Calculated properties

We ran BEEF-vdW on tetragonal Mg1 S2 Zn1 (No. 122) and found that its calculated E_g is 2.80 eV. We ran r2SCAN meta-GGA on rhombohedral Cl6 In1 La1 Li1 Na1 (No. 146) (remark: doubtful: the cell and its end members may not have kept one structure) and found that its energy relative to the composition-weighted average of NaLaIn2Cl6 and NaLaLi2Cl6 in their R3 forms is 30.56 meV per atom. We ran r2SCAN meta-GGA on tetragonal Pt3 Rh1 (No. 123) and found that its cell volume per atom is 14.9 Å^3/atom. We ran PBEsol+DMFT on trigonal Ca1 F6 In1 V1 (No. 149) and found that its max. long-lived d moment (PM state) is 1.964 μ_B and its largest instantaneous d-shell magnetic moment is 2.082 μ_B. We ran r2SCAN meta-GGA on tetragonal Ag1 Au2 In2 Sn1 (No. 115) (-2.25% isotropic strain within the (001) plane) and found that its strain perpendicular to the (001) plane is 3.923 %. When tetragonal Al2 Cr3 Mn1 (No. 99) is calculated with rSCAN, the average DOS within approximately ±0.2 eV of the Fermi level is 0.616 states/eV per atom. When rhombohedral Al2 Ni5 (No. 166) is calculated with HSE06 hybrid DFT, the average DOS within approximately ±0.2 eV of the Fermi level is 0.357 states/eV per atom. When LiAgAl2 (P4/mmm) is calculated with HSE06 hybrid DFT, the average DOS within approximately ±0.2 eV of the Fermi level is 0.268 states/eV per atom and the mean magnitude of the group velocity on the Fermi surface is 8.087 10⁵ m/s. We ran PET-OMat-S+D3(BJ) (machine-learned potential) on tetragonal Mg1 N4 Sc2 Sn1 (No. 121) and found that its B_0 is 131 GPa. When CaPd2P4 (I4/mmm) is calculated with r2SCAN meta-GGA, the formation energy from the elements is -0.64 eV per atom. We ran r2SCAN meta-GGA on NaBiOTe (P4/nmm) and found that its cell volume per atom is 22.6 Å^3/atom. When MgCoMn3O8 (P63mc) is calculated with DFT (PBEsol) (remark: not the ground state), the cell volume per atom is 10.0 Å^3/atom. When orthorhombic Cd1 Hg1 S3 Se1 Zn2 (No. 38) is calculated with HSE06 hybrid DFT, the cell volume per atom is 23.5 Å^3/atom. We ran r2SCAN meta-GGA on trigonal Hg3 Mg1 S4 (No. 156) ([1-100]–[0001] shear strain: +4.5%) and found that its lowest optical phonon frequency at Γ (imaginary shown as negative) is 20.08 cm-1. We ran HSE06 hybrid DFT on tetragonal Bi1 Li2 O4 Tl1 (No. 121) and found that its calculated E_g is 2.16 eV. We ran DFT-LDA on orthorhombic Cs1 H4 K1 Rb2 (No. 65) and found that its average electron effective mass is 0.40 m_e.